First-principles data

Within BEEF-vdW on rev-vdW-DF2 geometries, an ordered monolayer of the aminosilane C16H37NSi (O-H* + R-SiMe2(NMe2) → O-SiMe2R* + HNMe2, R = dodecyl) on hydroxylated wurtzite ZnO(0001), with 5.6 bridging OH per nm² (2.22 molecules per square nanometre, with 2 in the computational cell) (remark: this kind of calculation missed its lab check; the polar slab has an unscreened field; such changes were mostly too negative) is found to have a work function shift ΔΦ on coating (vacuum-level step, excluding band bending) of 0.65 eV.

Within optB88-vdW on rev-vdW-DF2 geometries, an ordered monolayer of the thiol C12H26S (R-SH → RS* + ½ H2, R = dodecyl) on pristine (111) facet of Al (4.15 molecules per square nanometre, with 2 in the computational cell) (remark: this kind of calculation missed its lab check; such changes were mostly too negative; noisy by about 0.05 eV; a thicker slab binds a little more weakly) is found to have a work function change upon coating of -0.77 eV.

An ordered monolayer of the sulfonic acid C8H18O3S (R-SO3H → RSO3* + H*, R = octyl, H* on a surface anion) on bare RuO2(110) (5.1 molecules per nm², 2 per cell) was studied in optB88-vdW on rev-vdW-DF2 geometries (remark: this kind of calculation missed its lab check; r2SCAN+rVV10's magnetism here may be an artefact; such changes were mostly too negative; noisy by about 0.05 eV; not every molecule is bonded to the surface; protons moved, so the layer isn't quite the equation's product; without spin, though the layer may be magnetic), where its work function change upon coating equals -0.82 eV.

Within r2SCAN+rVV10 on rev-vdW-DF2 geometries, an ordered monolayer of the carboxylic acid C12H25NO2 (R-COOH → RCOO* + ½ H2, R = 11-aminoundecyl) on pristine (111) facet of Ir (5.24 molecules per square nanometre, with 1 in the computational cell) (remark: this kind of calculation missed its lab check; such changes were mostly too negative) is found to have a work function change upon coating of -3.22 eV.

An ordered monolayer of the carboxylic acid C7H5F9O2 (R-COOH → RCOO* + H*, R = 1H,1H,2H,2H-perfluorohexyl, H* on a surface anion) on bare rutile TiO2(110) (3.49 molecules per nm², 2 per cell) was studied in BEEF-vdW on rev-vdW-DF2 geometries (remark: this kind of calculation missed its lab check; sensitive to the slab's thickness; such changes were mostly too negative; protons moved, so the layer isn't quite the equation's product), where its work function shift ΔΦ on coating (vacuum-level step, excluding band bending) equals 0.29 eV.

Within BEEF-vdW on rev-vdW-DF2 geometries, an ordered monolayer of the sulfonic acid C8H18O3S (R-SO3H → RSO3* + H*, R = octyl, H* on a surface anion) on pristine AlN(10-10) (2.59 molecules per square nanometre, with 2 in the computational cell) (remark: this kind of calculation missed its lab check; such changes were mostly too negative) is found to have a work function shift ΔΦ on coating (vacuum-level step, excluding band bending) of -0.25 eV.

Within r2SCAN+rVV10 on rev-vdW-DF2 geometries, an ordered monolayer of the carboxylic acid C7H5F9O2 (R-COOH → RCOO* + H*, R = 1H,1H,2H,2H-perfluorohexyl, H* on a surface anion) on adsorbate-free α-Al2O3(0001) (3.41 molecules per square nanometre, with 2 in the computational cell) (remark: this kind of calculation missed its lab check; such changes were mostly too negative) is found to have a work function shift ΔΦ on coating (vacuum-level step, excluding band bending) of 0.94 eV.

Within r2SCAN+rVV10 on rev-vdW-DF2 geometries, an ordered monolayer of the silanetriol C11H27NO3Si (O-H* + R-Si(OH)3 → O-Si(OH)2R* + H2O, R = 11-aminoundecyl) on β-Si3N4(0001) with 6.0 OH and 6.0 NH per nm² (4 molecules per nm², 2 per cell) (remark: this kind of calculation missed its lab check; such changes were mostly too negative; the silanes aren't cross-linked) is found to have a work function shift ΔΦ on coating (vacuum-level step, excluding band bending) of -1.23 eV.

Within BEEF-vdW on rev-vdW-DF2 geometries, an ordered monolayer of the phosphonic acid C12H27O3P (R-PO(OH)2 → RPO3H* + H*, R = dodecyl, H* on a surface anion) on pristine GaN(10-10) (2.43 molecules per square nanometre, with 2 in the computational cell) (remark: this kind of calculation missed its lab check; such changes were mostly too negative; protons moved, so the layer isn't quite the equation's product) is found to have a work function shift ΔΦ on coating (vacuum-level step, excluding band bending) of 0.77 eV.

Within optB88-vdW on rev-vdW-DF2 geometries, an ordered monolayer of the carboxylic acid C12H22O2 (R-COOH → RCOO* + ½ H2, R = undec-10-enyl) on pristine (110) facet of Ta (4.35 molecules per square nanometre, with 1 in the computational cell) (remark: this kind of calculation missed its lab check; such changes were mostly too negative; noisy by about 0.05 eV; a carboxylate has bent over, and binds through its carbon too) is found to have a work function change upon coating of -1.19 eV.

An ordered monolayer of the alkene C12H7F17 (Ge-H* + R-CH=CH2 → Ge-CH2CH2R*, R = 1H,1H,2H,2H-perfluorodecyl) on Ge(111) with a full monolayer of atomic H in atop positions (2.89 molecules per square nanometre, with 2 in the computational cell) was studied in optB88-vdW on rev-vdW-DF2 geometries (remark: this kind of calculation missed its lab check; such changes were mostly too negative), where its work function shift ΔΦ on coating (vacuum-level step, excluding band bending) equals 0.56 eV.

An ordered monolayer of the sulfonic acid C12H26O3S (R-SO3H → RSO3* + ½ H2, R = dodecyl) on bare Au(111) (3.92 molecules per nm², 2 per cell) was studied in rev-vdW-DF2 (remark: this kind of calculation missed its lab check; such changes were mostly too negative; without the herringbone reconstruction), where its work function change upon coating equals -0.16 eV.

Within rev-vdW-DF2, an ordered monolayer of the carboxylic acid C5H10O2 (R-COOH → RCOO* + ½ H2, R = butyl) on pristine (10-10) facet of Ru (3.49 molecules per square nanometre, with 2 in the computational cell) (remark: this kind of calculation missed its lab check; such changes were mostly too negative) is found to have a work function change upon coating of -1.28 eV.

An ordered monolayer of the thiol C10H5F17S (R-SH → RS* + ½ H2, R = 1H,1H,2H,2H-perfluorodecyl) on pristine (111) facet of Pt (3.75 molecules per square nanometre, with 1 in the computational cell) was studied in optB88-vdW on rev-vdW-DF2 geometries (remark: this kind of calculation missed its lab check; such changes were mostly too negative; noisy by about 0.05 eV), where its work function change upon coating equals -0.42 eV.

An ordered monolayer of the thiol C6H6S (R-SH → RS* + H*, R = phenyl, H* on a surface anion) on pristine MgO(100) (3.79 molecules per square nanometre, with 2 in the computational cell) was studied in BEEF-vdW on rev-vdW-DF2 geometries (remark: this kind of calculation missed its lab check; such changes were mostly too negative; protons moved, so the layer isn't quite the equation's product), where its work function shift ΔΦ on coating (vacuum-level step, excluding band bending) equals 0.84 eV.

An ordered monolayer of the carboxylic acid C11H5F17O2 (R-COOH → RCOO* + H*, R = 1H,1H,2H,2H-perfluorodecyl, H* on a surface anion) on pristine (001) facet of monoclinic-phase ZrO2 (2.48 molecules per square nanometre, with 2 in the computational cell) was studied in rev-vdW-DF2 (remark: this kind of calculation missed its lab check; such changes were mostly too negative; the surface may rebuild to a lower form; includes a rearrangement of the surface), where its work function shift ΔΦ on coating (vacuum-level step, excluding band bending) equals -0.40 eV.

An ordered monolayer of the amine C4H11N (R-NH2 → RNH2*, R = butyl) on pristine RuAl(110) (3.19 molecules per square nanometre, with 2 in the computational cell) was studied in rev-vdW-DF2 (remark: this kind of calculation missed its lab check; r2SCAN+rVV10's magnetism here may be an artefact; such changes were mostly too negative), where its work function change upon coating equals -2.30 eV.

An ordered monolayer of the alcohol C10H5F17O (R-OH → RO* + H*, R = 1H,1H,2H,2H-perfluorodecyl, H* on a surface anion) on clean hexagonal La2O3(0001) slab (2.49 molecules per square nanometre, with 1 in the computational cell) was studied in optB88-vdW on rev-vdW-DF2 geometries (remark: this kind of calculation missed its lab check; such changes were mostly too negative; includes a rearrangement of the surface), where its work function shift ΔΦ on coating (vacuum-level step, excluding band bending) equals -1.10 eV.

An ordered monolayer of the thiol C10H5F17S (R-SH → RS* + ½ H2, R = 1H,1H,2H,2H-perfluorodecyl) on bare Nb(110) (3.72 molecules per nm², 2 per cell) was studied in BEEF-vdW on rev-vdW-DF2 geometries (remark: this kind of calculation missed its lab check; such changes were mostly too negative), where its work function change upon coating equals 0.28 eV.

An ordered monolayer of the carboxylic acid C13H26O2 (R-COOH → RCOO* + H*, R = dodecyl, H* on a surface anion) on β-Ga2O3, clean (010) surface (1.46 molecules per square nanometre, with 1 in the computational cell) was studied in rev-vdW-DF2 (remark: this kind of calculation missed its lab check; such changes were mostly too negative), where its work function shift ΔΦ on coating (vacuum-level step, excluding band bending) equals -1.23 eV.

Within BEEF-vdW on rev-vdW-DF2 geometries, an ordered monolayer of the amine C8H19N (R-NH2 → RNH2*, R = octyl) on pristine (111) facet of Ni (4.81 molecules per square nanometre, with 1 in the computational cell) (remark: this kind of calculation missed its lab check; such changes were mostly too negative) is found to have a work function change upon coating of -3.06 eV.

An ordered monolayer of the amine C8H19N (R-NH2 → RNH2*, R = octyl) on bare rutile SnO2(110) (2.33 molecules per nm², 1 per cell) was studied in r2SCAN+rVV10 on rev-vdW-DF2 geometries (remark: this kind of calculation missed its lab check; sensitive to the slab's thickness; such changes were mostly too negative), where its work function shift ΔΦ on coating (vacuum-level step, excluding band bending) equals -2.26 eV.

Within rev-vdW-DF2, an ordered monolayer of the thiol C10H5F17S (R-SH → RS* + ½ H2, R = 1H,1H,2H,2H-perfluorodecyl) on bare Rh(111) (2.3 molecules per nm², 1 per cell) (remark: this kind of calculation missed its lab check; such changes were mostly too negative) is found to have a work function change upon coating of -0.24 eV.

Within rev-vdW-DF2, an ordered monolayer of the amine C8H19N (R-NH2 → RNH2*, R = octyl) on pristine (0001) facet of Ti (3.85 molecules per square nanometre, with 2 in the computational cell) (remark: this kind of calculation missed its lab check; r2SCAN+rVV10's magnetism here may be an artefact; such changes were mostly too negative; without spin, though the layer may be magnetic) is found to have a work function change upon coating of -2.42 eV.

Within r2SCAN+rVV10 on rev-vdW-DF2 geometries, an ordered monolayer of the carboxylic acid C19H38O2 (R-COOH → RCOO* + ½ H2, R = octadecyl) on β-Mo2N, clean (001) surface (5.54 molecules per square nanometre, with 1 in the computational cell) (remark: this kind of calculation missed its lab check; r2SCAN+rVV10's magnetism here may be an artefact; such changes were mostly too negative) is found to have a work function change upon coating of -0.91 eV.

An ordered monolayer of the carboxylic acid C11H5F17O2 (R-COOH → RCOO* + ½ H2, R = 1H,1H,2H,2H-perfluorodecyl) on bare θ-TaN(0001), ending in Ta (3.84 molecules per nm², 2 per cell) was studied in BEEF-vdW on rev-vdW-DF2 geometries (remark: this kind of calculation missed its lab check; such changes were mostly too negative; a carboxylate has bent over, and binds through its carbon too), where its work function change upon coating equals -0.44 eV.

Within r2SCAN+rVV10 on rev-vdW-DF2 geometries, an ordered monolayer of the carboxylic acid C13H26O2 (R-COOH → RCOO* + H*, R = dodecyl, H* on a surface anion) on bare tetragonal SrTiO3(001), TiO2-ended (3.3 molecules per square nanometre, with 1 in the computational cell) (remark: this kind of calculation missed its lab check; such changes were mostly too negative) is found to have a work function shift ΔΦ on coating (vacuum-level step, excluding band bending) of -0.90 eV.

Within optB88-vdW on rev-vdW-DF2 geometries, an ordered monolayer of the amine C4H11N (R-NH2 → RNH2*, R = butyl) on pristine (111) facet of Pd (3.81 molecules per square nanometre, with 1 in the computational cell) (remark: this kind of calculation missed its lab check; r2SCAN+rVV10's magnetism here may be an artefact; such changes were mostly too negative; noisy by about 0.05 eV) is found to have a work function change upon coating of -2.74 eV.

Within BEEF-vdW on rev-vdW-DF2 geometries, an ordered monolayer of the thiol C11H25NS (R-SH → RS* + ½ H2, R = 11-aminoundecyl) on pristine (0001) facet of Co (3.81 molecules per square nanometre, with 1 in the computational cell) (remark: this kind of calculation missed its lab check; such changes were mostly too negative) is found to have a work function change upon coating of -1.88 eV.

An ordered monolayer of the carboxylic acid C7HF5O2 (R-COOH → RCOO* + ½ H2, R = pentafluorophenyl) on pristine NiAl(110) (2.89 molecules per square nanometre, with 1 in the computational cell) was studied in BEEF-vdW on rev-vdW-DF2 geometries (remark: this kind of calculation missed its lab check; such changes were mostly too negative), where its work function change upon coating equals -0.21 eV.

An ordered monolayer of the thiol C7H8S (R-SH → RS* + ½ H2, R = benzyl) on pristine TiN(100) (3.2 molecules per square nanometre, with 2 in the computational cell) was studied in r2SCAN+rVV10 on rev-vdW-DF2 geometries (remark: this kind of calculation missed its lab check; such changes were mostly too negative), where its work function change upon coating equals 1.14 eV.

An ordered monolayer of the carboxylic acid C3H6O2 (R-COOH → RCOO* + ½ H2, R = ethyl) on pristine (110) facet of W (3.54 molecules per square nanometre, with 1 in the computational cell) was studied in r2SCAN+rVV10 on rev-vdW-DF2 geometries (remark: this kind of calculation missed its lab check; such changes were mostly too negative; a carboxylate has bent over, and binds through its carbon too), where its work function change upon coating equals -1.22 eV.